the F-decorated Σ9 (114)[1-10] symmetric tilt grain boundary in fcc Ir (substituting for Ir, 3.19 solute atoms per nm²) was studied in PBEsol + Landauer transport (remark: the same calculation in r2SCAN missed its lab check on pure metals' clean boundaries; a lower structure may exist; may not be converged), where its solute contribution to the specific grain boundary resistance equals 0.176 fΩ m², its resistance-area product equals 0.719 fΩ m², its average electron reflection coefficient equals 59.7 % and its areal Landauer conductance equals 0.8309 ×10¹⁵ S/m². Within LAK + Landauer transport, substitutional P on the Al site at the Σ7(321)[-111] symmetric tilt grain boundary in CsCl-type RuAl (3.0 solute atoms per nm²) (remark: the same calculation in r2SCAN missed its lab check on pure metals' clean boundaries; may not be converged) is found to have a solute contribution to the specific grain boundary resistance of -0.12 fΩ m², a resistance-area product of 1.06 fΩ m², an average electron reflection coefficient of 59.2 % and an areal Landauer conductance of 0.5570 ×10¹⁵ S/m². Ni at the Σ9 (114)[1-10] symmetric tilt grain boundary in bcc W (substituting for W, 4.69 solute atoms per nm²) was studied in PBEsol + Landauer transport (remark: the same calculation in r2SCAN missed its lab check on pure metals' clean boundaries; the functionals differ widely on the added resistance; may not be converged), where its solute contribution to the specific grain boundary resistance equals 0.37 fΩ m², its resistance-area product equals 1.59 fΩ m², its average electron reflection coefficient equals 60.2 % and its areal Landauer conductance equals 0.3782 ×10¹⁵ S/m². Within LAK + Landauer transport, Ru on the Al site at the (112)[1-10] symmetric tilt grain boundary of θ-CuAl2 (1.21 solute atoms per nm²) (remark: the same calculation in r2SCAN missed its lab check on pure metals' clean boundaries; may include another fault beside the boundary; a lower structure may exist; a lower, rearranged form isn't counted; may not be converged) is found to have a solute contribution to the specific grain boundary resistance of 0.205 fΩ m², a resistance-area product of 0.818 fΩ m², an average electron reflection coefficient of 44.3 % and an areal Landauer conductance of 0.5422 ×10¹⁵ S/m². Si in fcc Al (at the Σ3 (111)[1-10] coherent twin STGB) (substituting for Al, 1.21 solute atoms per nm²) was studied in r2SCAN + Landauer transport (remark: this method missed its lab check on pure metals' clean boundaries; the solute hardly binds there; the solute's site lies off the boundary plane; may not be converged), where its solute contribution to the specific grain boundary resistance equals 0.035 fΩ m², its resistance-area product equals 0.171 fΩ m², its average electron reflection coefficient equals 19.3 % and its areal Landauer conductance equals 1.129 ×10¹⁵ S/m². Within r2SCAN + Landauer transport, Ag substituting for Ni at the Σ3 (111)[1-10] symmetric tilt grain boundary in CsCl-type NiAl (7.04 solute atoms per nm²) (remark: this method missed its lab check on pure metals' clean boundaries; may not be converged) is found to have a solute contribution to the specific grain boundary resistance of 0.542 fΩ m², a resistance-area product of 1.24 fΩ m², an average electron reflection coefficient of 57.3 % and an areal Landauer conductance of 0.4612 ×10¹⁵ S/m². Within PBEsol + Landauer transport, Ti at the Σ17 (530)[001] symmetric tilt grain boundary in bcc Mo (substituting for Mo, 1.15 solute atoms per nm²) (remark: the same calculation in r2SCAN missed its lab check on pure metals' clean boundaries; the solute hardly binds there; the solute's site lies off the boundary plane; may not be converged) is found to have a solute contribution to the specific grain boundary resistance of 0.056 fΩ m², a resistance-area product of 0.867 fΩ m², an average electron reflection coefficient of 51.7 % and an areal Landauer conductance of 0.5968 ×10¹⁵ S/m². Within r2SCAN + Landauer transport, the Zn-doped (11-21)[1-100] symmetric tilt grain boundary in hcp Ru (substituting for Ru, 4.77 solute atoms per nm²) (remark: this method missed its lab check on pure metals' clean boundaries; the solute changed the boundary's structure; may not be converged) is found to have a solute contribution to the specific grain boundary resistance of 0.228 fΩ m², a resistance-area product of 0.624 fΩ m², an average electron reflection coefficient of 49.5 % and an areal Landauer conductance of 0.7934 ×10¹⁵ S/m². Within r2SCAN + Landauer transport, P at the fcc Cu Σ27 (115) symmetric tilt boundary about [1-10] (substituting for Cu, 1.0 solute atoms per nm²) (remark: this method missed its lab check on pure metals' clean boundaries; may depend on the cell's size; may not be converged; the boundary changed form in its last relaxation) is found to have a solute contribution to the specific grain boundary resistance of 0.091 fΩ m², a resistance-area product of 0.212 fΩ m², an average electron reflection coefficient of 19.3 % and an areal Landauer conductance of 0.9108 ×10¹⁵ S/m². Within LAK + Landauer transport, Ru in fcc Rh (at the Σ3 (111)[1-10] coherent twin STGB) (substituting for Rh, 5.33 solute atoms per nm²) (remark: the same calculation in r2SCAN missed its lab check on pure metals' clean boundaries; the solute hardly binds there; the solute's site lies off the boundary plane; may not be converged) is found to have a solute contribution to the specific grain boundary resistance of 0.0561 fΩ m², a resistance-area product of 0.123 fΩ m², an average electron reflection coefficient of 21.6 % and an areal Landauer conductance of 1.752 ×10¹⁵ S/m². Within LDA + Landauer transport, Mn at the Sc site of the Σ11 (113) symmetric tilt grain boundary about [1-10] in L1₂ Al3Sc (1.81 solute atoms per nm²) (remark: the same calculation in r2SCAN missed its lab check on pure metals' clean boundaries; what a magnetic solute adds depends strongly on the functional; may not be converged) is found to have a solute contribution to the specific grain boundary resistance of -0.020 fΩ m², a resistance-area product of 1.70 fΩ m², an average electron reflection coefficient of 49.3 % and an areal Landauer conductance of 0.2906 ×10¹⁵ S/m². Co substituting for Ni at the (111) twin boundary in MnP-type NiSi (2.63 solute atoms per nm²) was studied in PBEsol + Landauer transport (remark: the same calculation in r2SCAN missed its lab check on pure metals' clean boundaries; the solute hardly binds there; the solute's site lies off the boundary plane; may not be converged), where its solute contribution to the specific grain boundary resistance equals 0.1 fΩ m², its resistance-area product equals 1.57 fΩ m², its average electron reflection coefficient equals 49.4 % and its areal Landauer conductance equals 0.3142 ×10¹⁵ S/m².